DFT results

1. monoclinic HfO2, complex formed by a substitutional Mg impurity at the Hf site and a substitutional N impurity at the O site (MgHf–NO): HSE06 metastable (0/-1) CTL above the VBM 2.67 eV, metastable (0/-1) CTL below the CBM 3.02 eV, metastable (-1/-2) CTL above the VBM 2.49 eV, metastable (-1/-2) CTL below the CBM 3.20 eV, metastable (-2/-3) CTL above the VBM 2.55 eV, metastable (-2/-3) CTL below the CBM 3.14 eV